First-principles data

formula	symmetry	case	method	result	expt.
K11Co13O24	P1	-	r2SCAN+U	density 3.73 g/cm^3; energy relative to competing phases 48 meV/atom	-
Ba₂MoN₂	P1̄	-	r2SCAN meta-GGA	density 5.47 g/cm^3; atomisation energy per atom 4.61 eV per atom	-
Pd₈Ag₉Ga₁₅	C2/m	no spin	r2SCAN meta-GGA	density 9.02 g/cm^3; atomisation energy per atom 3.48 eV per atom; N(EF) 0.247 per eV per atom	-
Fe₃CoB₃	Pmc2₁	-	r2SCAN meta-GGA	density 7.23 g/cm^3; energy relative to competing phases 18 meV/atom; N(EF) 0.40 per eV per atom	-
LiBeP	P63/mmc	-	r2SCAN meta-GGA	density 1.84 g/cm^3; energy relative to competing phases 31 meV/atom; atomisation energy per atom 3.56 eV per atom	LiBeP (anti-PbFCl type, P4/nmm): density 1.98 g/cm³
Mg₄Ti₃VN₈	R3̄m	-	r2SCAN meta-GGA	density 4.34 g/cm^3; energy relative to competing phases 23 meV/atom; atomisation energy per atom 5.45 eV per atom; N(EF) 0.11 per eV per atom	-
FeZn	P4/mmm	-	r2SCAN meta-GGA	density 8.04 g/cm^3; atomisation energy per atom 3.08 eV per atom; N(EF) 0.396 per eV per atom	-
Hg₅GaP₂O	P1̄	-	r2SCAN+rVV10	density 9.28 g/cm^3; energy relative to competing phases 80 meV/atom; atomisation energy per atom 2.25 eV per atom; N(EF) 0.15 per eV per atom	-
HoMn₂FeB₂	P6/mmm	-	r2SCAN meta-GGA	density 8.17 g/cm^3; energy relative to competing phases 70 meV/atom; N(EF) 0.43 per eV per atom	-
HfNb₂O₅	P1̄	-	r2SCAN meta-GGA	density 6.76 g/cm^3; energy relative to competing phases 68 meV/atom; atomisation energy per atom 7.16 eV per atom	-
Sc₂MoO₆	Pbcn	no spin	r2SCAN meta-GGA	density 4.53 g/cm^3; atomisation energy per atom 6.48 eV per atom	-
Bi2ZnZrO6	P21	-	r2SCAN+rVV10	density 8.12 g/cm^3; energy relative to competing phases 59 meV/atom; atomisation energy per atom 5.07 eV per atom	-